Computed values

## rhombohedral Al5SbAs4 (R3m, rhombohedral)
GFN1-xTB (tight binding) results
remark: without LO-TO splitting
top optical phonon: 408 cm⁻¹

## orthorhombic AgKO2 (Cmcm, orthorhombic)
DFT-PBEsol results
remark: without LO-TO splitting
top optical phonon: 591 cm⁻¹